First-principles data

Task: estimate the GGA-PBEsol result for the (10-10) surface of Ag3In (P-3m1) (10.4 Å film).
Answer: mean density of states in a window of roughly ±0.2 eV centred on EF 0.302 states/eV per atom

Q: What does r²SCAN give for a (001) slab of monoclinic Ru2Rh (C2/c, No. 15) (10.6 Å thick)?
A: The mean density of states in a window of roughly ±0.2 eV centred on EF is 1.153 states/eV per atom.

Q: What does LDA give for a (010) slab of monoclinic ordered In0.5Ga0.5Sb (Cm, No. 8) (11.4 Å thick) (remark: doubtful)?
A: The mean density of states in a window of roughly ±0.2 eV centred on EF is 0.423 states/eV per atom.

Q: What does LDA give for a (111) thin film of Fe3Pt (thickness ≈ 11 Å, Mn substituted for the outermost Fe)?
A: The mean density of states in a window of roughly ±0.2 eV centred on EF is 1.902 states/eV per atom, the spin polarisation near the Fermi level is 2.32 % and the maximum spin magnetic moment on a single atom is 2.721 μ_B.